Calculated properties

zinc tungsten nitride Zn3WN4 (space group Pmn21, No. 31), substitutional P impurity at the N site (P_N) (site 3 of 3), 12.5% P | DFT-HSE06 | lattice constant a: 6.708 Å | lattice constant b: 5.809 Å | lattice constant c: 5.421 Å | mean distance from the doped site to its 4 nearest neighbours: 2.324 Å | change in volume per atom: 7.386 %
(010)-oriented intermetallic Rh5Cu surface (space group C2/m, No. 12), 7.5 Å film | DFT-HSE06 | work function: 5.13 eV
sodium indium bromide Na4InBr5 (space group I4/m, No. 87), (110) facet, 13.5 Å film | DFT-HSE06 | ionization potential: 4.89 eV
InB4P5 (space group Cm) | GFN1-xTB (tight binding) | density of states within about 0.4 eV of the Fermi level: 0.020 states/eV per atom
tantalum tungsten molybdenum sulfide Ta2W2MoS10 (space group Cm, No. 8), sheet, 1 layer | r²SCAN+D3(BJ) | formation energy: -1.04 eV/atom
(11-20)-oriented HfZrCN surface (space group P3m1, No. 156), 4.8 Å film | DFT-HSE06 | computed band gap: 0.00 eV
BaTiAsPO8 (space group P3, No. 143) | EV93 | mean electronic relative permittivity: 3.671 | long-wavelength refractive index (mean over directions): 1.916 | birefringence (extraordinary less ordinary index): -0.070
(11-20)-oriented intermetallic CoPt2Ni3 surface (space group P3m1, No. 156), 5.3 Å film | DFT-HSE06 | work function: 4.49 eV